[transition-state theory on optB88-vdW//r2SCAN+rVV10] amorphous HfO2 surface with an OH density of 6.7 nm⁻², reaction C6H5S* + H* → PhSH at a full inhibitor layer of benzenethiol (bound by PhSH + OH* → C6H5S* + H2O; 4.2 per nm²), 1.19 nm² supercell (remark: r2SCAN+rVV10 missed its lab check on layers' densities and losses; one patch of a glass that a learned potential made; the loss may only thin the layer): log₁₀ of the net reaction rate per surface site (s⁻¹) at 150 °C, side reactions ignored = 2.6, log₁₀ of the net reaction rate per surface site (s⁻¹) at 250 °C, side reactions ignored = 5.5, log₁₀ of the net reaction rate per surface site (s⁻¹) at 350 °C, side reactions ignored = 7.5, log₁₀ of the net reaction rate per surface site (s⁻¹) at 450 °C, side reactions ignored = 8.9
[transition-state theory on rev-vdW-DF2//r2SCAN+rVV10] bare Cu(111), reaction Ru(tmm)(CO)3 → Ru(tmm)(CO)2* + CO* (Ru(tmm)(CO)3 = tricarbonyl(trimethylenemethane)ruthenium) at a full inhibitor layer of benzotriazole (bound by benzotriazole → C6H4N3* + ½ H2; 4.7 per nm²), 1.48 nm² cell, gas at 10 Pa (remark: not checked against measurements; a surface atom is drawn up, over an unknown barrier; from a constrained structure, not a true saddle; the final products' energy is unknown; with estimated vibrations): log₁₀ of the net reaction rate per surface site (s⁻¹) at 150 °C, side reactions ignored = -31.6, log₁₀ of the net reaction rate per surface site (s⁻¹) at 250 °C, side reactions ignored = -25.7, log₁₀ of the net reaction rate per surface site (s⁻¹) at 350 °C, side reactions ignored = -21.7
[transition-state theory on optB88-vdW//r2SCAN+rVV10] pristine (100) surface of TiN, reaction RuCp2 → C10H9Ru* + H* (by C-H scission, on the surface's metal atoms; RuCp2 = bis(cyclopentadienyl)ruthenium) at a full inhibitor layer of aniline (bound by aniline → C6H6N* + ½ H2; 4.5 per nm²), less one molecule per cell,, 1.78 nm² surface unit cell, gas-phase pressure of 10 Pa (remark: not checked against measurements; an unconfirmed saddle; assumes that the H is carried off; other bonds change too; with estimated vibrations): log₁₀ of the net reaction rate per surface site (s⁻¹) at 150 °C, side reactions ignored = -0.7, log₁₀ of the net reaction rate per surface site (s⁻¹) at 250 °C, side reactions ignored = 1.8, log₁₀ of the net reaction rate per surface site (s⁻¹) at 350 °C, side reactions ignored = 2.7
[transition-state theory on optB88-vdW//r2SCAN+rVV10] a-Si3N4 slab terminated by NH2 (4.3 nm⁻²) and NH (4.3 nm⁻²), reaction Mo(CO)6 → MoC6O6(NH2)* (in which the surface's Si-N bond parts, with what it took from the surface in brackets), 1.16 nm² surface unit cell, gas-phase pressure of 10 Pa (remark: r2SCAN+rVV10 missed its lab check on sticking probabilities; its edge-sharing tetrahedra may be unusually reactive; one patch of a glass that a learned potential made; the product can fall back, so it assumes a further step that takes 1 s; the slab has a lower form; with estimated vibrations): log₁₀ of the net reaction rate per surface site (s⁻¹) at 150 °C, side reactions ignored = -11.9, log₁₀ of the net reaction rate per surface site (s⁻¹) at 250 °C, side reactions ignored = -9.7, log₁₀ of the net reaction rate per surface site (s⁻¹) at 350 °C, side reactions ignored = -8.7, log₁₀ of the net reaction rate per surface site (s⁻¹) at 450 °C, side reactions ignored = -9.2